With DFT (r2SCAN), we obtain for Sn in I41/amd (white-tin-type structure, in shear on (110) along [001], other stresses relaxed) (remark: not checked against measurements; in r2SCAN an instability sets in before the peak) an engineering shear strain at the peak stress of 12.2 %. Calculations on the reaction AsH2C(CH3)3(g) → AsHC(CH3)3* + H* (dissociative adsorption; AsHC(CH3)3 goes to the In atom and H to the Sb atom) at two bonded surface atoms (bare In and bare Sb) on clean InSb(110) (1.80 nm² cell) with ωB97M-V//r2SCAN+rVV10 (remark: r2SCAN+rVV10 missed its lab check on barriers) yield an activation barrier (from the adsorbed state) of 1.67 eV, a transition-state energy (relative to the separated reactants) of 0.70 eV and a reverse barrier of 1.34 eV. With binary-encounter-Bethe (BEB) theory on G0W0 levels//ωB97X-D3(BJ), we obtain for gaseous CCl2 (name: dichloromethylene) (remark: not checked against measurements) a total electron-impact ionization cross section at 100 eV of 8.22 Å², a total electron-impact ionization cross section at 200 eV of 6.38 Å², a total electron-impact ionization cross section at 500 eV of 3.67 Å² and a total electron-impact ionization cross section at 1000 eV of 2.21 Å². Calculations on the reaction Si-N + HBr → Si-Br + H-N of one molecule with one Si-N bond in non-crystalline SiOCN with 11 atom % H (represented by Si40O40N18C10H14) (single representative bond, d(Si–N) = 1.74 Å, attacked Si bonded to 3 O + 1 N, leaving N to 1 H + 2 Si at 107° and 139° from the bond) with rev-vdW-DF2 on r2SCAN+rVV10 geometries (remark: not checked against measurements; the glass is a bond-switching model) yield an energy of the molecule beside the bond before it reacts (relative to the free gas and the empty glass) of -0.44 eV. Calculations on ruthenium interstitial in amorphous Y2O3 (in charge state +4, EF = (E_VBM + E_CBM)/2, averaged over the most favourable site per cell) with HSE06 on r2SCAN geometries (remark: not checked against measurements; a learned potential made the glass; the glass settled further in some cells) yield a solution energy (against a free Ru atom) of -2.21 eV. Calculations on the reactant complex of the gas-phase ligand exchange Mo(CH3)Cl4 + Al(CH3)3 → Mo(CH3)2Cl3 + Al(CH3)2Cl (doublet) with r2SCAN-D4//ωB97X-D3(BJ) (remark: not checked against measurements) yield an enthalpy at 298 K relative to the separated reactants of -37.7 kJ/mol. Calculations on Ti incorporated on the Al sublattice complexed with interstitial H in wurtzite aluminum nitride in P6_3mc, #186 (spin magnetic moments of 0 and 1 μB in charge states 0 and -1, respectively) with DFT (r2SCAN) (remark: this method missed its lab check) yield a transition level above valence band (0/-1) of 3.82 eV and a transition level below conduction band (0/-1) of 1.09 eV. Calculations on the transition state for conversion of MoCl4 and PH3 into Mo(PH2)Cl3 and HCl by homogeneous vapor-phase protonolysis (triplet PES) with ωB97X-D3(BJ) yield a H-Cl distance (forming bond) of 1.54 Å and a H-Cl Mayer bond order (forming bond) of 0.48. Calculations on gaseous ScCl3(py) (name: trichloro(pyridine)scandium) with ωB97M-V without VV10//ωB97X-D3(BJ) (remark: not checked against measurements) yield a mean static electronic polarizability of 20.6 Å³. With r2SCAN+rVV10 with HSE06 band edges, we obtain for interstitial Cu in rock salt lead selenide (remark: a lower state may be missing; this method missed its lab check) a highest stable charge of 1 e and a lowest stable charge of 0.00 e. With r2SCAN-D4/SMD//B3LYP-D4, we obtain for aqueous H2O2/HF oxidation of the edge SiH2-Si bond on an H-terminated Si10 cage representing Si(100) (3 extra waters included explicitly, relative to the preassociated etchant at 1 M, single-step oxidation path) (remark: this method missed its lab check) a Gibbs energy barrier at 25 °C (largest rise from the reactants or any minimum reached first) of 82.9 kJ/mol and a log10 of the Eyring rate per bond in s⁻¹ (25 °C, 1 mol/L of preassociated etchant) of -1.7. Calculations on Al incorporated on the Hf sublattice complexed with N incorporated on the O sublattice in HZO in Pc, #7 (polar orthorhombic phase, Hf and Zr in alternate (001) planes, charge -1, spin 1/2, on the O site with 2 Hf and 1 Zr at a mean 2.11 Å, about C1 symmetry, nucleus: O with 2 Hf at 2.02 to 2.16 Å and 1 Zr at 2.16 Å, 2.69 Å from the atom with the most spin) with PBEsol on HSE06 geometries (remark: this charge is never the stable one) yield an isotropic ¹⁷O hyperfine coupling a of -12.8 MHz, an axial ¹⁷O hyperfine coupling b (A∥ = a + 2b) of -9.32 MHz, a quadrupole coupling eQVzz/h of ¹⁷O of 1.34 MHz and a net spin on the atom (in its Voronoi cell) of 0.059 electrons.